H/Si(111) surface, H-covered everywhere but the reaction site, reaction GeCl4(g) → GeCl3* + Cl* (dissociative adsorption) at two neighbouring top atoms (bare Si and bare Si), 1.15 nm² slab cell
functional: transition-state theory on RPBE//r2SCAN+rVV10
remark: r2SCAN+rVV10 missed its lab check on barriers
log10 of the rate of crossing the barrier in s⁻¹ (from the gas at 1 Torr, per free site, 400 °C): 0.2
log10 of the rate of crossing the barrier in s⁻¹ (from the gas at 1 Torr, per free site, 600 °C): 0.8
log10 of the rate of crossing the barrier in s⁻¹ (from the gas at 1 Torr, per free site, 800 °C): 1.2
log10 of the rate of crossing the barrier in s⁻¹ (from the gas at 1 Torr, per free site, 1000 °C): 1.5

α-cristobalite SiO2(101) with 4.9 single silanols per nm², etch step (*O)3Si(OH) + H3PO4(g) → (*O)2Si(OH)(OPO(OH)2) + *OH (H3PO4 breaking the Si-O back bond), 1.63 nm² cell
functional: transition-state theory on HSE06-D3(BJ)//r2SCAN+rVV10 with a ωB97M-V cluster correction
remark: r2SCAN+rVV10 missed its lab check on barriers
log10 of the rate of crossing the barrier in s⁻¹ (from the gas at 1 Torr, per free site, 250 °C): -1.0
log10 of the rate of crossing the barrier in s⁻¹ (from the gas at 1 Torr, per free site, 600 °C): -0.8
log10 of the rate constant of crossing the barrier in s⁻¹ (from the adsorbed state, 25 °C): -9.7
log10 of the rate constant of crossing the barrier in s⁻¹ (from the adsorbed state, 250 °C): -0.3
log10 of the rate constant of crossing the barrier in s⁻¹ (from the adsorbed state, 600 °C): 4.7

otherwise hydrogen-covered Si₀.₅Ge₀.₅(001)-(2×1) surface, reaction Ge2H6(g) → GeH3* + GeH3* (dissociative adsorption) at the two atoms of one dimer (bare Si and bare Si), 2.46 nm² slab cell
functional: transition-state theory on RPBE//r2SCAN+rVV10
remark: r2SCAN+rVV10 missed its lab check on barriers; a lower path may exist; one random arrangement of the alloy
log10 of the rate of crossing the barrier in s⁻¹ (from the gas at 1 Torr, per free site, 400 °C): -6.4
log10 of the rate of crossing the barrier in s⁻¹ (from the gas at 1 Torr, per free site, 600 °C): -4.6
log10 of the rate of crossing the barrier in s⁻¹ (from the gas at 1 Torr, per free site, 800 °C): -3.4
log10 of the rate of crossing the barrier in s⁻¹ (from the gas at 1 Torr, per free site, 1000 °C): -2.5